At the HSE06 hybrid DFT level, Mn on Y's site in cubic Y2O3 (charge -1, spin 5/2, on the Y site with 6 O at a mean 2.28 Å, about S6 symmetry) shows a net spin on all the Mn atoms of 4.72 electrons, a net spin on all the O atoms of 0.26 electrons and a net spin on all the Y atoms of 0.02 electrons.